Calculated properties

DFT-PBEsol gives an Er_Ga center in zinc-blende gallium monoarsenide [F-43m] (neutral) (remark: from a small supercell, whose images affect the defect strongly) a diagonal element of the isotropic on-site force-constant matrix of Er of 10.3 eV/Å². optB88-vdW//rev-vdW-DF2 predicts that a (101) slab of nickel monosilicide (NiSi) [Pnma] (outer planes as cut: Ni/Ni/Si/Si at depths of 0.0/0.1/0.2/0.8 Å, axes: 5.2 × 3.4 × 5.6 Å) (remark: not checked against measurements) has an E_surf of 1.92 J/m². ωB97M-V//ωB97X-D3(BJ) predicts that the gas-phase reaction MoOCl4 + Si(OOH)(OSiH3)3 → Mo(OOSi(OSiH3)3)(OH)Cl4 (second reactant: a molecular model of a hydroperoxide; surface modeled: silica) (remark: not checked against measurements) has a molar reaction enthalpy Δ_rH at T = 298 K of 36.8 kJ/mol, a free enthalpy of reaction Δ_rG at 100 °C and 1 bar of 113.9 kJ/mol, a free enthalpy of reaction Δ_rG at 200 °C and 1 bar of 135.5 kJ/mol, a free enthalpy of reaction Δ_rG at 300 °C and 1 bar of 157.0 kJ/mol and a free enthalpy of reaction Δ_rG at 400 °C and 1 bar of 178.4 kJ/mol. optB88-vdW//r²SCAN+rVV10 predicts that the reaction [C6H6N]* + Ru(EtCp)2 → EtCp* + [C6H6N]Ru(EtCp) (Ru(EtCp)2 = bis(ethylcyclopentadienyl)ruthenium) at a full inhibitor layer of aniline (bound by aniline + OH* → C6H6N* + H2O; 3.6 per nm²), less one molecule per cell, on OH-covered wurtzite CoO(0001) (5.7 bridging OH/nm²) as a model for the native oxide on Co (1.40 nm² cell) (remark: not checked against measurements; from a constrained structure, not a true saddle; this method nearly closes the oxide's gap) has an apparent activation energy relative to the separated reactants of 1.70 eV and a reaction barrier from the adsorbed state of 3.07 eV.